Crystal	Space group	Case	Theory	Remark	Result
AlCpCl2 adsorbed on Al/Ru-terminated RuAl(110)	-	-	rev-vdW-DF2	this method missed its lab check on binding energies; an adsorbate's ring lies on the surface, and has nearly left its metal	Gibbs free energy change on adsorption (harmonic) at 200 °C and 10 Pa -2.01 eV; Gibbs free energy change on adsorption (harmonic) at 300 °C and 10 Pa -1.70 eV; Gibbs free energy change on adsorption (harmonic) at 400 °C and 10 Pa -1.40 eV
reaction C2* → 2 C* on Al/Co-terminated CoAl(110) precovered with 14.3 Al per nm²	-	surface cell area 0.91 nm²	harmonic transition-state theory on RPBE//rev-vdW-DF2	the surface itself rearranges; the barrier may be too high, as the path starts above the reactants' lowest state	base-10 logarithm of the per-site reverse rate constant in s⁻¹ at 300 °C and unit coverages -0.5
non-crystalline Ga-Zn oxide of metal composition Ga:Zn = 1:5	-	Zn atom (bonded to 3 O; 2.42 Å from the defect) at interstitial H (charge -1; as a hydroxyl; nearest metals Zn at 2.3 Å, Zn at 2.3 Å, Zn at 2.4 Å, Zn at 2.4 Å and Zn at 2.5 Å)	DFT (r2SCAN)	not checked against measurements; a learned potential made the glass; it may ionize in a larger cell; metals trap two of the electrons, and in HSE06 such forms are almost never as stable as charge +1; includes a lasting rearrangement of the glass; without the cell's charged background, about 0.2 eV higher per unit of positive charge; with the core hole its sign may differ	initial-state chemical shift of the Zn 1s binding energy from its mean in the defect-free film 0.60 eV; Zn 1s binding energy shift in the initial-state approximation, relative to the same atom without the defect -0.46 eV
P63mc 4H-SiC with 2.78% Mn occupancy of the Si sublattice (1.3×10²¹ cm⁻³)	-	uncharged dopants in a regular array, each on a quasi-cubic site next to 4 carbon atoms, r2SCAN lattice as before doping, 3m symmetry at the dopant, SOC ignored	DFT (r2SCAN)	not checked against measurements; another form is close in energy, and other methods may prefer it	calculated mean energy of the 2nd-lowest majority-channel Mn d in-gap level relative to the valence band top 1.59 eV; calculated bottom of the second-lowest majority-spin Mn d level in the gap (above the valence band edge) 1.51 eV; calculated top of the second-lowest majority-spin Mn d level in the gap (above the valence band edge) 1.67 eV; filling of the second-lowest majority-spin Mn d level in the gap 0.0 %; share on Mn of the second-lowest majority-spin Mn d level in the gap 50 %
fluorinated (-111) surface of monoclinic HfO2 with 18.3 F atoms per nm²	-	F atom (bonded to C; one of 2 alike) of intact adsorbed CHF3, adsorbed at an areal density of 0.76/nm²	PBEsol ΔSCF on r2SCAN+rVV10 geometries	its lab check passed, but had no case like this; the surface is metastable, as it has a lower form	F 1s BE (vs. E_vac of the adsorbate-free surface, one-point calibration to experiment) 694.31 eV
zincblende BP	-	Re_{B} defect	DFT (r2SCAN)	the spin is unsure	number of unpaired electrons per defect of charge +1 1; number of unpaired electrons per defect of charge 0 0.0; local magnetic moment on the Re atom in charge state +1, within its PAW sphere 0.74 μ_B
S-doped cubic BN (F-43m) with 3.12% of the N sites substituted (2.7×10²¹ cm⁻³)	-	neutral dopants in a periodic supercell, undoped r2SCAN lattice parameters, without SOC	LAK on r2SCAN geometries	not checked against measurements	centroid of the S d resonance in the conduction band with respect to the VBM 7.37 eV; minimum energy E_min of the S d-derived band in the CB (vs. VBM) 7.15 eV; S d-level top in the CB (relative to VBM) 7.55 eV; S d-level filling in the conduction band 0.0 %; S character of the S d level in the conduction band 29 %
interstitial B at the Σ9 (221)[1-10] symmetric tilt grain boundary in fluorite CoSi2	-	solute concentration at the boundary of 1 atom/1.27 nm²	RPBE	not checked against measurements; it's nearly two separate defects in one place; on the faces it's nearly two separate defects	Rice-Wang ΔW_sep per solute, no solute migration to a better surface site after cleavage (< 0 embrittling) -0.23 eV
OH adsorbed on amorphous Ta2O5 with 4.7 OH per nm²	-	undissociated, 0.79 molecules/nm²	r2SCAN+rVV10	one small patch, and a learned potential made the glass; the surface is metastable, as it has a lower form; at best metastable, as a reacted form is lower in r2SCAN+rVV10	sum of the net atomic Bader charges over the adsorbate -0.56 e; vacuum level shift ΔE_vac due to adsorption 0.50 eV; absolute net spin population of the adsorbate from Hirshfeld analysis 0.00 μ_B
RhAl	Pm-3m	Ru migration by the vacancy mechanism, on Rh's site, paired with a vacancy of Rh, rich limits set by the pure elements or spontaneous vacancies, ignoring other compounds	optB86b-vdW on r2SCAN geometries	the same calculation in r2SCAN missed its lab check; diffusion in real samples may be far faster	activation energy for diffusion including vacancy formation in the rhodium-rich limit 5.66 eV; activation energy for diffusion including vacancy formation in the aluminum-rich limit 3.93 eV
reaction SiH3Cl* → SiH3* + Cl* on Si-terminated IrSi(011) (axes b < a < c) precovered with 7.6 Si per nm²	-	surface cell area 1.57 nm²	optB88-vdW//rev-vdW-DF2	the same calculation in rev-vdW-DF2 missed its lab check on clean surfaces' barriers	activation barrier relative to the adsorbed reactant 0.58 eV; transition-state energy relative to the gas-phase reactant 0.12 eV
a-InGaZnO4 (cooling rate 3 K/ps)	-	random atom, defect-free	r2SCAN ΔSCF	not checked against measurements; a learned potential made the glass	mean O 1s binding-energy shift of the 7 sites coordinated by 1 In and 2 Ga, referenced to the mean for O in the defect-free film 0.18 eV; average O 1s chemical shift for oxygen bonded to 1 In, 1 Ga and 1 Zn (8 sites, relative to the mean oxygen binding energy in the defect-free film) -0.15 eV; mean O 1s binding-energy shift of the 3 sites coordinated by 1 In and 3 Zn, referenced to the mean for O in the defect-free film -0.09 eV; ΔE_B(Zn 2p) relative to the Zn average in the defect-free film (mean of 16 sites) 0.02 eV; lowest of 16 site-resolved zinc 2p binding-energy shifts, with the zinc mean in the defect-free film taken as zero -0.59 eV